Relaxed structures from a DFT study of the reaction Si-Si + HBr → Si-Br + H-Si of one molecule with one Si-Si bond in hydrogenated amorphous silicon carbide (SiC:H) with 42% H (modelled as Si40C44H60)

They can include metastable forms, forms that only their symmetry keeps from distorting, and reference structures, such as a clean host or a free molecule. Many lattices were held, and may come from another functional. Learned potentials proposed many of the starting structures, and made any amorphous part.

A cell of the film with the gas or its products, at a minimum along the reaction's path (1 Br, 44 C, 61 H and 40 Si atoms), relaxed in r2SCAN+rVV10:
146
Lattice="11.3069 0.6532 0.2007 0.643 11.8084 0.0345 0.1989 0.0314 11.1319" pbc="T T T"
Si 8.979 5.266 0.318
C 4.061 2.805 0.397
H 3.1 10.441 0.382
H 11.171 6.18 0.5
C 10.361 12.201 0.505
H 3.69 1.802 0.614
C 7.208 2.273 0.75
H 1.661 6.188 0.738
Si 9.123 2.158 0.78
Si 1.484 8.629 0.831
Si 5.706 5.437 0.923
H 5.409 6.902 0.93
C 10.891 9.322 1.007
H 1.598 4.225 1.103
Si 6.587 0.583 1.198
C 10.372 6.114 1.248
C 7.474 5.13 1.581
H 5.607 10.251 1.586
H 5.247 0.711 1.791
Si 3.956 4.014 1.804
C 8.256 8.256 1.813
H 10.759 5.47 2.044
Si 10.141 7.86 1.994
Si 10.1 10.967 1.953
C 2.106 4.29 2.069
H 3.013 1.034 2.198
Si 7.52 3.353 2.269
C 9.319 2.823 2.514
C 2.143 8.882 2.545
C 8.264 11.425 2.485
H 10.098 3.581 2.615
H 1.795 5.2 2.576
Si 7.668 6.643 2.641
H 2.386 9.953 2.616
C 5.68 9.963 2.644
H 1.76 3.445 2.68
H 3.083 8.36 2.72
H 5.089 9.047 2.714
Si 7.553 9.731 2.959
C 3.451 1.06 3.2
H 0.554 6.3 3.217
H 9.423 2.095 3.32
H 3.249 6.626 3.305
H 5.471 5.899 3.442
Si 4.591 2.599 3.479
C 6.523 2.505 3.566
H 8.805 6.391 3.58
H 5.568 7.652 3.616
C 6.138 6.731 3.696
C 11.093 7.679 3.726
C 10.911 10.735 3.708
Si 0.771 8.65 3.771
Si 4.899 11.258 3.793
H 2.605 1.219 3.892
Si 7.136 0.75 4.009
H 11.511 11.633 3.951
H 8.104 4.833 4.526
H 3.888 10.504 4.595
Br 3.137 6.53 4.722
C 8.103 9.63 4.857
C 6.229 11.882 4.913
H 9.338 1.312 5.137
H 1.35 4.505 5.087
H 1.298 8.828 5.148
Si 6.419 3.322 5.245
Si 9.677 10.7 5.17
C 8.495 0.635 5.317
C 4.532 3.107 5.257
Si 6.71 6.487 5.437
H 1.246 2.809 5.549
C 7.515 4.813 5.458
Si 10.499 7.191 5.569
Si 8.384 8.026 5.797
C 1.522 3.808 5.914
Si 4.973 1.407 6.04
Si 6.783 10.479 5.984
H 9.542 3.331 6.127
H 5.697 9.479 6.234
H 2.632 0.828 6.304
H 11.595 7.885 6.293
Si 3.314 3.847 6.416
H 5.61 6.609 6.425
C 6.585 2.113 6.622
Si 8.86 4.517 6.728
C 3.52 0.62 6.919
H 3.643 5.215 6.894
C 10.206 5.822 7.042
H 10.967 9.52 6.968
C 10.246 10.34 6.952
H 4.278 11.342 6.963
H 0.786 11.747 6.952
Si 7.827 0.842 7.075
H 11.172 2.519 7.304
Si 0.428 4.181 7.397
H 2.671 7.959 7.457
C 7.463 11.144 7.645
H 3.382 3.066 7.678
C 8.4 8.148 7.67
H 5.529 4.283 7.778
H 3.288 0.947 7.93
Si 6.469 3.16 8.043
Si 11.079 11.672 7.963
H 7.418 7.906 8.089
Si 8.781 9.863 8.095
C 11.141 3.161 8.187
H 11.549 8.438 8.208
H 6.563 6.263 8.304
C 8.103 4.007 8.361
H 3.199 10.604 8.378
Si 9.696 7.023 8.522
C 2.787 7.904 8.551
C 9.038 1.004 8.65
H 0.591 2.098 8.67
H 3.848 7.684 8.745
H 2.385 4.244 8.918
C 1.468 4.846 8.886
H 4.66 2.184 9.006
Si 9.489 2.915 9.04
C 11.247 7.921 9.133
C 5.72 1.977 9.227
Si 2.398 9.661 9.173
Si 6.515 11.922 9.181
Si 7.332 5.473 9.289
H 5.17 11.299 9.288
Si 1.64 6.65 9.364
C 11.902 10.809 9.369
H 0.87 4.477 9.74
H 5.052 4.884 9.851
C 9.163 9.788 9.935
C 8.665 6.538 10.1
H 0.896 0.817 10.212
Si 10.893 9.402 10.19
Si 9.216 11.656 10.274
C 6.009 4.734 10.375
Si 0.954 11.298 10.591
H 3.66 3.217 10.687
H 6.76 8.541 10.682
Si 5.984 2.874 10.803
C 9.839 3.576 10.795
C 7.4 11.577 10.761
H 10.936 3.672 10.869
Si 8.217 8.335 10.933
C 2.391 10.119 11.016
H 7.224 10.521 10.965
C 2.166 6.998 11.172
H 3.271 6.977 11.16

A cell of the film with the gas or its products, at a minimum along the reaction's path (1 Br, 44 C, 61 H and 40 Si atoms), relaxed in r2SCAN+rVV10:
146
Lattice="11.3069 0.6532 0.2007 0.643 11.8084 0.0345 0.1989 0.0314 11.1319" pbc="T T T"
C 1.912 6.931 0.048
H 3.016 6.892 0.069
Si 8.981 5.242 0.276
C 3.972 2.895 0.356
H 11.177 6.148 0.485
H 3.029 10.471 0.479
C 10.313 12.185 0.47
H 3.553 1.907 0.559
Si 9.085 2.143 0.726
C 7.164 2.266 0.71
H 1.58 6.188 0.769
Si 1.45 8.591 0.838
Si 5.732 5.434 0.883
H 5.453 6.903 0.889
C 10.853 9.298 0.989
Si 6.552 0.569 1.152
C 10.364 6.083 1.217
C 7.488 5.104 1.538
H 1.581 4.593 1.629
H 5.556 10.193 1.571
H 5.2 0.692 1.718
Si 4.008 4.068 1.801
C 8.218 8.226 1.782
Si 10.049 10.949 1.906
H 10.729 5.444 2.028
Si 10.098 7.824 1.956
H 3.038 1.036 2.135
Si 7.511 3.333 2.231
C 2.328 4.641 2.423
C 8.222 11.401 2.446
C 9.307 2.796 2.459
H 10.092 3.548 2.554
Si 7.637 6.609 2.607
C 2.134 8.626 2.56
C 5.639 9.934 2.636
H 2.807 7.782 2.73
H 5.037 9.029 2.747
H 2.699 9.548 2.737
H 2.358 5.647 2.848
Si 7.516 9.706 2.931
C 3.459 1.071 3.143
H 2.009 3.958 3.217
H 0.518 6.273 3.185
H 9.415 2.061 3.257
Si 4.622 2.587 3.422
H 5.392 5.887 3.416
C 6.54 2.472 3.534
H 8.772 6.378 3.552
H 5.57 7.624 3.597
C 6.106 6.684 3.666
C 11.037 7.631 3.696
Si 0.667 8.605 3.667
C 10.876 10.727 3.651
H 2.606 1.249 3.821
Si 4.88 11.264 3.762
H 11.501 11.606 3.893
Si 7.125 0.724 3.975
H 8.154 4.769 4.473
H 3.841 10.55 4.562
C 8.084 9.614 4.829
C 6.214 11.871 4.885
H 9.327 1.293 5.094
H 1.139 8.851 5.09
Si 9.659 10.681 5.143
C 4.542 3.102 5.2
Si 6.434 3.294 5.208
H 1.473 4.912 5.221
H 2.263 8.27 5.222
C 8.487 0.615 5.281
H 1.215 3.162 5.282
Br 3.495 7.451 5.323
C 7.556 4.767 5.399
Si 6.731 6.427 5.39
Si 10.468 7.168 5.548
Si 8.361 8.008 5.769
C 1.563 4.026 5.865
Si 4.957 1.404 6.003
Si 6.765 10.47 5.959
H 9.573 3.309 6.107
H 2.608 0.858 6.247
H 11.581 7.863 6.248
H 5.684 9.474 6.222
Si 3.355 3.899 6.359
H 5.675 6.474 6.422
C 6.575 2.095 6.597
Si 8.873 4.491 6.696
H 3.776 5.237 6.814
C 3.485 0.636 6.873
H 10.941 9.48 6.946
C 10.243 10.32 6.924
H 4.225 11.356 6.927
H 0.805 11.713 6.934
Si 7.823 0.828 7.041
C 10.197 5.814 7.02
H 11.219 2.523 7.232
Si 0.449 4.21 7.368
H 3.376 3.093 7.607
H 2.761 7.979 7.579
C 8.384 8.138 7.641
C 7.455 11.138 7.615
H 5.546 4.278 7.747
H 3.247 0.976 7.88
Si 11.09 11.646 7.942
Si 6.468 3.145 8.019
C 11.181 3.161 8.119
H 7.404 7.897 8.066
Si 8.767 9.851 8.065
H 11.568 8.422 8.186
C 8.112 3.982 8.325
H 6.582 6.244 8.257
Si 9.688 7.016 8.493
H 3.229 10.611 8.48
C 9.049 0.988 8.606
H 0.629 2.098 8.605
C 2.805 7.915 8.67
H 4.63 2.188 8.947
H 2.409 4.263 8.863
C 1.478 4.844 8.867
H 3.853 7.679 8.912
Si 9.516 2.9 8.984
C 11.243 7.91 9.106
Si 6.492 11.918 9.144
C 5.681 1.974 9.201
Si 7.339 5.453 9.248
Si 2.404 9.664 9.25
H 5.151 11.289 9.241
Si 1.626 6.639 9.379
C 11.905 10.797 9.368
H 0.911 4.44 9.726
H 5.051 4.916 9.815
C 9.153 9.774 9.903
C 8.663 6.523 10.067
H 0.863 0.809 10.22
Si 10.882 9.387 10.165
Si 9.197 11.643 10.232
C 6.007 4.735 10.331
H 3.609 3.342 10.637
H 6.746 8.526 10.627
Si 0.915 11.292 10.598
C 9.841 3.552 10.745
C 7.383 11.566 10.715
Si 5.924 2.885 10.775
H 10.936 3.629 10.853
Si 8.199 8.316 10.896
H 7.206 10.509 10.912
C 2.337 10.131 11.095

A cell of the film after the reaction (1 Br, 44 C, 61 H and 40 Si atoms), relaxed in r2SCAN+rVV10:
146
Lattice="11.3069 0.6532 0.2007 0.643 11.8084 0.0345 0.1989 0.0314 11.1319" pbc="T T T"
H 3.518 1.953 0.263
C 3.895 2.99 0.331
Si 9.107 5.343 0.354
H 3.118 10.515 0.447
C 10.365 12.278 0.549
H 11.348 6.246 0.629
H 1.752 6.221 0.667
Si 9.118 2.24 0.801
C 7.175 2.369 0.773
Si 1.532 8.659 0.88
Si 5.964 5.544 0.951
H 5.541 6.97 1.002
C 10.932 9.387 1.055
Si 6.591 0.66 1.225
H 0.83 3.468 1.287
C 10.484 6.187 1.296
C 7.657 5.203 1.627
H 1.325 1.816 1.665
H 5.662 10.371 1.674
H 5.229 0.777 1.778
H 5.097 4.789 1.875
C 8.309 8.307 1.867
C 1.407 2.858 1.989
Si 3.181 3.472 1.976
Si 10.193 7.924 2.039
Si 10.126 11.037 1.999
H 10.794 5.559 2.139
H 3.127 0.761 2.211
Si 7.515 3.408 2.307
C 8.27 11.493 2.525
C 9.289 2.851 2.559
C 2.206 8.808 2.61
H 5.169 9.028 2.644
H 10.043 3.625 2.694
Si 7.715 6.71 2.717
H 2.603 9.828 2.719
C 5.737 9.957 2.69
H 3.023 8.117 2.831
Br 2.836 5.547 2.853
H 0.947 2.958 2.977
Si 7.6 9.777 3.004
C 3.454 0.854 3.252
H 9.425 2.078 3.316
H 0.562 6.366 3.284
Si 4.515 2.468 3.505
H 5.464 5.943 3.491
C 6.464 2.548 3.568
H 5.545 7.685 3.615
H 8.811 6.494 3.709
C 6.133 6.778 3.728
H 2.542 1.041 3.844
C 11.095 7.745 3.781
Si 0.796 8.693 3.809
C 10.954 10.808 3.76
Si 4.94 11.141 3.92
Si 7.126 0.799 4.048
H 11.557 11.706 3.995
H 8.047 4.897 4.558
H 4.006 10.336 4.761
C 8.138 9.7 4.907
C 6.239 11.911 4.99
H 1.27 4.655 5.061
H 9.329 1.405 5.166
C 4.481 3.1 5.238
H 1.363 8.825 5.182
Si 9.702 10.782 5.216
Si 6.362 3.372 5.257
C 8.495 0.718 5.351
H 1.205 2.943 5.482
C 7.461 4.869 5.495
Si 6.687 6.566 5.479
Si 10.495 7.262 5.607
Si 8.387 8.092 5.85
C 1.478 3.936 5.863
Si 4.947 1.456 6.089
H 9.526 3.41 6.133
Si 6.829 10.536 6.064
H 2.631 0.823 6.273
Si 3.292 4.044 6.261
H 3.626 5.491 6.342
H 11.604 7.928 6.341
H 5.768 9.518 6.339
H 5.575 6.718 6.452
C 6.553 2.186 6.667
Si 8.836 4.583 6.748
C 3.475 0.736 6.973
H 10.988 9.601 6.994
C 10.269 10.424 6.997
H 0.82 11.818 7.002
Si 7.831 0.929 7.114
C 10.183 5.893 7.063
H 4.26 11.477 7.186
H 11.175 2.595 7.292
Si 0.42 4.263 7.384
H 2.682 8.115 7.443
H 3.458 3.504 7.635
C 8.41 8.236 7.72
C 7.492 11.23 7.709
H 5.545 4.392 7.827
H 3.167 1.203 7.909
Si 11.105 11.75 8.009
Si 6.458 3.245 8.09
C 11.158 3.234 8.177
H 7.431 8.001 8.15
H 11.54 8.562 8.227
Si 8.808 9.944 8.151
H 6.625 6.34 8.345
C 8.115 4.062 8.396
Si 9.715 7.105 8.548
C 2.805 8.018 8.533
H 3.221 10.724 8.484
H 0.617 2.168 8.649
C 9.061 1.081 8.685
H 3.866 7.786 8.711
H 2.353 4.312 8.919
C 1.458 4.941 8.862
H 4.627 2.271 9.016
Si 9.517 2.983 9.06
C 11.263 8.014 9.139
Si 2.42 9.748 9.233
Si 6.521 12.019 9.231
C 5.678 2.081 9.29
Si 7.388 5.539 9.326
Si 1.663 6.747 9.328
H 5.18 11.387 9.332
C 11.925 10.891 9.422
H 0.839 4.617 9.721
H 5.089 5.105 9.968
C 9.195 9.862 9.992
C 8.725 6.602 10.143
Si 10.926 9.472 10.237
H 0.918 0.886 10.271
Si 9.236 11.729 10.314
C 6.052 4.843 10.427
H 3.599 3.534 10.623
H 6.805 8.597 10.733
Si 0.97 11.369 10.652
C 9.89 3.634 10.815
C 7.421 11.658 10.791
Si 5.913 3.008 10.868
H 10.99 3.668 10.881
Si 8.264 8.4 10.985
H 7.239 10.601 10.982
C 2.204 7.068 11.122
H 3.31 7.079 11.099
C 2.406 10.185 11.091

A cell of the film with the gas or its products, at a minimum along the reaction's path (1 Br, 44 C, 61 H and 40 Si atoms), relaxed in r2SCAN+rVV10:
146
Lattice="11.3069 0.6532 0.2007 0.643 11.8084 0.0345 0.1989 0.0314 11.1319" pbc="T T T"
C 2.155 10.042 0.06
H 3.005 6.804 0.19
C 1.902 6.856 0.152
C 4.034 2.838 0.406
Si 8.97 5.24 0.356
H 11.146 6.154 0.545
H 3.633 1.844 0.61
H 3.05 10.407 0.575
C 10.342 12.169 0.556
Si 9.121 2.131 0.808
C 7.202 2.254 0.779
Si 5.712 5.429 0.943
H 1.552 6.129 0.88
H 5.44 6.9 0.948
Si 1.459 8.531 0.937
C 10.864 9.274 1.075
Si 6.581 0.563 1.234
C 10.349 6.079 1.295
H 1.571 4.285 1.386
C 7.469 5.105 1.612
H 5.537 10.185 1.682
H 5.228 0.691 1.795
Si 3.988 4.033 1.829
C 8.211 8.231 1.859
Si 10.095 7.816 2.047
Si 10.074 10.935 1.999
H 10.738 5.437 2.091
H 3.067 1.054 2.191
Si 7.539 3.334 2.292
C 2.194 4.39 2.277
C 9.337 2.805 2.534
C 8.236 11.399 2.536
H 10.128 3.552 2.614
H 2.033 5.363 2.738
Si 7.616 6.617 2.672
C 2.15 8.536 2.657
H 2.772 7.653 2.84
H 2.77 9.425 2.824
C 5.64 9.947 2.751
H 5.042 9.043 2.89
H 1.877 3.622 2.993
Si 7.52 9.713 3.02
C 3.491 1.1 3.196
H 9.435 2.086 3.348
H 0.514 6.263 3.263
Si 4.668 2.593 3.458
H 5.394 5.848 3.515
C 6.575 2.471 3.593
H 8.747 6.391 3.622
C 6.085 6.67 3.744
H 5.516 7.592 3.686
C 10.903 10.711 3.732
C 11.033 7.619 3.779
Si 0.702 8.584 3.804
H 2.64 1.297 3.873
Si 4.878 11.299 3.851
H 11.53 11.589 3.975
Si 7.131 0.725 4.064
H 8.202 4.78 4.535
H 3.304 5.424 4.621
H 3.79 10.655 4.631
C 8.092 9.63 4.918
H 0.958 4.146 5.001
C 6.193 11.907 4.997
H 9.332 1.304 5.168
C 4.564 3.156 5.229
H 1.154 8.806 5.194
Si 9.685 10.685 5.222
Si 6.464 3.314 5.254
C 8.501 0.617 5.362
Si 6.781 6.427 5.438
C 7.6 4.772 5.459
Br 3.539 8.102 5.525
Si 10.491 7.16 5.625
Si 3.294 4.401 5.697
H 1.533 2.687 5.768
C 1.526 3.78 5.869
Si 8.384 8.025 5.851
Si 4.936 1.494 6.083
H 4.579 7.286 6.132
Si 6.775 10.499 6.055
H 9.587 3.29 6.187
H 2.66 0.721 6.287
H 11.606 7.849 6.326
H 5.719 9.499 6.353
H 5.709 6.437 6.489
C 6.589 2.123 6.65
Si 8.904 4.483 6.769
H 3.672 5.124 6.94
C 3.437 0.932 7.034
H 10.974 9.486 7.023
C 10.266 10.318 7.006
H 0.831 11.708 7.029
Si 7.834 0.841 7.117
C 10.243 5.794 7.089
H 11.195 2.491 7.347
Si 0.493 4.152 7.415
H 4.221 11.816 7.628
H 3.038 1.695 7.712
H 2.745 7.915 7.703
C 8.409 8.128 7.721
C 7.484 11.144 7.699
H 5.502 4.266 7.821
Si 11.111 11.639 8.029
Si 6.465 3.162 8.075
Si 8.795 9.847 8.142
C 11.165 3.144 8.222
H 7.431 7.894 8.153
H 6.577 6.254 8.337
H 11.606 8.366 8.274
C 8.111 3.993 8.391
Si 9.712 6.995 8.571
H 3.271 10.535 8.562
C 9.062 0.987 8.693
H 0.599 2.071 8.718
H 2.598 4.348 8.706
C 2.815 7.856 8.792
C 1.602 4.788 8.865
H 4.654 2.153 9.044
H 3.866 7.627 9.028
Si 9.503 2.899 9.074
C 11.267 7.868 9.198
Si 6.53 11.912 9.224
C 5.717 1.966 9.257
Si 7.344 5.46 9.32
Si 2.423 9.612 9.344
H 5.189 11.283 9.338
Si 1.642 6.573 9.477
C 11.928 10.774 9.452
H 1.185 4.247 9.733
H 5.064 4.882 9.876
C 9.178 9.763 9.98
C 8.668 6.52 10.142
Si 10.904 9.359 10.25
H 0.912 0.766 10.323
Si 9.225 11.631 10.317
C 6.02 4.724 10.398
H 3.659 3.273 10.688
H 6.757 8.527 10.689
Si 0.946 11.254 10.693
Si 5.975 2.868 10.834
C 9.84 3.554 10.829
C 7.412 11.558 10.799
H 10.935 3.66 10.91
Si 8.209 8.317 10.97
H 7.222 10.502 10.997

A cell of the film after the reaction (1 Br, 44 C, 61 H and 40 Si atoms), relaxed in r2SCAN+rVV10:
146
Lattice="11.3069 0.6532 0.2007 0.643 11.8084 0.0345 0.1989 0.0314 11.1319" pbc="T T T"
C 1.939 6.896 0.062
C 3.988 2.882 0.448
Si 8.949 5.292 0.393
H 11.159 6.151 0.548
H 3.093 10.445 0.518
H 3.576 1.89 0.643
C 10.354 12.226 0.585
Si 9.101 2.185 0.847
C 7.182 2.309 0.813
H 1.63 6.138 0.779
H 5.382 6.912 0.947
Si 1.518 8.552 0.921
Si 5.694 5.452 0.999
C 10.93 9.319 1.084
Si 6.6 0.61 1.267
C 10.368 6.111 1.306
H 1.579 4.445 1.52
H 5.668 10.36 1.618
C 7.444 5.176 1.687
H 5.255 0.726 1.841
C 8.309 8.289 1.84
Si 3.985 4.039 1.904
Si 10.168 7.863 2.045
Si 10.133 10.985 2.032
H 10.748 5.465 2.105
H 3.063 0.895 2.161
Si 7.5 3.375 2.345
C 2.235 4.517 2.39
C 9.301 2.853 2.58
C 2.225 8.539 2.645
H 5.15 9.062 2.642
C 5.726 9.985 2.649
C 8.293 11.455 2.556
H 10.079 3.612 2.674
Si 7.691 6.727 2.697
H 2.163 5.51 2.833
H 2.859 9.42 2.8
H 2.837 7.651 2.851
Si 7.595 9.757 2.992
H 1.876 3.794 3.13
H 5.287 7.191 3.091
C 3.452 0.974 3.18
H 0.577 6.295 3.253
H 9.413 2.124 3.384
Si 4.595 2.495 3.469
C 6.516 2.463 3.614
H 8.781 6.422 3.666
C 6.201 7.176 3.69
H 2.581 1.166 3.832
C 11.106 7.654 3.784
Si 0.801 8.61 3.83
C 10.984 10.75 3.779
Si 4.915 11.21 3.84
H 11.605 11.637 4.01
Si 7.135 0.74 4.085
H 6.31 8.152 4.155
H 4.943 5.121 4.333
H 7.884 4.864 4.553
H 3.91 10.435 4.631
C 8.16 9.678 4.91
H 0.822 3.893 4.965
Si 5.926 5.98 5.021
C 6.212 11.864 4.984
H 3.017 5.348 5.075
H 9.3 1.397 5.223
C 4.424 2.976 5.25
H 1.352 8.758 5.206
Si 9.73 10.752 5.242
Si 6.321 3.236 5.289
C 8.5 0.668 5.397
C 7.293 4.818 5.487
H 7.679 7.053 5.496
Si 10.61 7.187 5.641
H 1.224 2.446 5.878
C 1.319 3.538 5.878
Si 3.095 4.094 5.865
Si 8.568 8.142 5.876
Si 4.885 1.37 6.106
H 9.366 3.436 6.072
H 0.516 7.046 6.135
Si 6.806 10.485 6.052
H 2.624 0.591 6.298
H 5.738 9.49 6.29
Br 4.814 7.001 6.615
C 6.503 2.084 6.697
Si 8.706 4.596 6.744
C 3.44 0.664 7.03
H 11.001 9.55 7.049
C 10.268 10.362 7.034
C 10.139 5.83 7.069
H 0.795 11.776 7.062
Si 7.796 0.853 7.15
H 3.45 4.454 7.25
H 10.957 2.527 7.329
H 4.268 11.46 7.42
Si 11.645 4.776 7.592
H 2.629 8.041 7.588
C 8.399 8.176 7.723
C 7.466 11.147 7.722
H 5.42 4.272 7.843
H 3.071 1.265 7.868
H 7.386 7.915 8.044
Si 6.38 3.171 8.097
Si 11.08 11.701 8.062
C 11.008 3.149 8.225
Si 8.788 9.881 8.179
H 11.528 8.438 8.264
C 8.021 4.026 8.394
H 6.55 6.304 8.391
Si 9.666 7.03 8.577
H 3.232 10.597 8.567
C 9.005 1.015 8.731
H 0.471 2.028 8.655
C 2.728 7.933 8.677
C 1.421 4.813 8.847
H 2.339 4.21 8.861
H 3.78 7.709 8.894
H 4.597 2.149 9.1
Si 9.393 2.937 9.104
C 11.219 7.92 9.186
C 5.666 1.979 9.305
Si 2.382 9.669 9.324
Si 6.511 11.925 9.263
Si 7.298 5.492 9.358
Si 1.599 6.616 9.396
H 5.179 11.281 9.386
C 11.901 10.837 9.474
H 0.833 4.441 9.709
H 5.031 4.925 9.936
C 9.177 9.803 10.013
C 8.646 6.551 10.164
H 0.931 0.812 10.335
Si 10.905 9.405 10.269
Si 9.217 11.667 10.352
C 5.99 4.749 10.45
H 3.623 3.331 10.731
Si 0.954 11.305 10.713
H 6.769 8.575 10.761
C 7.409 11.593 10.837
Si 5.935 2.898 10.874
C 9.781 3.603 10.851
H 10.878 3.715 10.879
Si 8.228 8.356 10.992
H 7.231 10.539 11.05
H 3.243 6.883 11.183
C 2.375 10.108 11.179

A cell of the film with the gas or its products, at a minimum along the reaction's path (1 Br, 44 C, 61 H and 40 Si atoms), relaxed in r2SCAN+rVV10:
146
Lattice="11.3069 0.6532 0.2007 0.643 11.8084 0.0345 0.1989 0.0314 11.1319" pbc="T T T"
Si 8.945 5.229 0.422
H 3.068 10.317 0.402
C 3.982 2.83 0.473
H 1.757 6.051 0.629
H 11.148 6.145 0.602
C 10.31 12.149 0.621
H 3.587 1.835 0.687
C 7.164 2.249 0.845
Si 9.087 2.118 0.87
Si 1.462 8.486 0.891
Si 5.684 5.423 1.032
H 5.38 6.885 1.041
C 10.857 9.241 1.121
Si 6.549 0.557 1.307
C 10.347 6.06 1.348
H 1.549 4.358 1.479
C 7.446 5.104 1.69
H 5.562 10.225 1.712
H 5.211 0.695 1.902
Si 3.956 4.028 1.892
C 8.257 8.208 2.001
H 10.732 5.4 2.132
Si 10.117 7.786 2.136
Si 10.069 10.908 2.074
H 2.998 1.017 2.257
C 2.2 4.52 2.341
Si 7.499 3.326 2.362
C 9.295 2.79 2.599
C 2.151 8.507 2.625
C 8.221 11.392 2.603
H 10.082 3.54 2.693
H 2.107 5.551 2.682
Si 7.593 6.604 2.78
H 2.825 7.663 2.825
H 5.032 9.035 2.845
H 2.737 9.423 2.771
C 5.635 9.941 2.773
H 1.846 3.863 3.144
Si 7.509 9.703 3.092
C 3.427 1.058 3.261
H 9.396 2.061 3.405
H 0.504 6.18 3.381
Si 4.601 2.572 3.516
H 5.345 5.849 3.555
C 6.518 2.475 3.661
H 8.701 6.334 3.744
H 5.431 7.599 3.682
C 6.013 6.688 3.794
C 10.903 10.651 3.833
H 2.579 1.252 3.942
C 11.048 7.578 3.858
Si 0.752 8.527 3.854
Si 4.842 11.257 3.899
Si 7.084 0.726 4.127
H 11.511 11.545 4.074
H 8.034 4.874 4.638
H 3.797 10.528 4.685
H 3.264 5.571 4.854
H 0.902 4.211 5.018
C 8.032 9.635 4.985
C 6.136 11.91 5.046
H 9.276 1.301 5.241
H 1.354 8.672 5.21
C 4.479 3.17 5.275
Si 6.375 3.333 5.315
Si 9.632 10.664 5.29
C 8.449 0.605 5.424
Si 6.594 6.487 5.542
C 7.439 4.829 5.565
H 1.445 2.716 5.738
Si 10.403 7.161 5.674
Si 3.225 4.417 5.805
C 1.444 3.805 5.883
Si 8.289 8.013 5.899
Si 4.863 1.5 6.128
Si 6.699 10.494 6.099
H 9.444 3.314 6.192
H 2.577 0.749 6.331
H 5.613 9.491 6.312
H 11.468 7.886 6.414
H 5.478 6.589 6.521
C 6.514 2.126 6.703
Si 8.791 4.504 6.816
C 3.364 0.939 7.074
H 3.59 5.004 7.117
C 10.148 5.79 7.127
H 10.896 9.491 7.096
C 10.169 10.305 7.077
Si 7.751 0.834 7.17
H 11.059 2.478 7.336
H 12.036 12.347 7.293
Si 0.386 4.132 7.421
H 1.979 8.013 7.369
H 4.146 11.813 7.65
H 2.979 1.692 7.77
C 8.336 8.11 7.77
C 7.392 11.139 7.76
H 5.453 4.286 7.88
Si 6.406 3.174 8.127
H 3.506 7.647 8.128
Si 10.994 11.637 8.084
C 11.071 3.119 8.22
H 7.361 7.857 8.183
Si 8.696 9.827 8.219
C 2.468 7.884 8.349
H 11.37 8.399 8.324
H 6.517 6.225 8.407
H 3.011 10.598 8.415
C 8.051 3.992 8.454
Si 9.611 6.974 8.625
H 0.528 2.029 8.681
C 8.965 0.983 8.756
H 2.444 4.28 8.779
C 1.467 4.779 8.863
H 4.606 2.176 9.113
Si 9.434 2.887 9.123
C 11.13 7.853 9.247
Si 2.27 9.589 9.196
C 5.673 1.998 9.32
Si 1.543 6.592 9.332
Br 5.26 8.967 9.318
Si 6.471 11.956 9.288
Si 7.291 5.441 9.403
H 5.432 7.536 9.353
H 5.077 11.448 9.394
C 11.789 10.754 9.487
H 0.987 4.335 9.754
H 5.002 4.87 9.967
C 9.082 9.742 10.069
C 8.603 6.505 10.222
H 0.852 0.73 10.311
Si 10.812 9.335 10.315
Si 9.155 11.615 10.391
C 5.965 4.726 10.481
H 3.609 3.254 10.749
Si 0.898 11.217 10.701
Si 5.93 2.87 10.909
C 9.8 3.537 10.878
H 10.897 3.638 10.944
C 7.331 11.56 10.866
H 3.26 6.991 11.04
C 2.158 6.924 11.099
Si 8.207 8.292 11.137
H 6.76 8.473 11.137
C 2.329 10.004 11.083
H 7.138 10.503 11.052
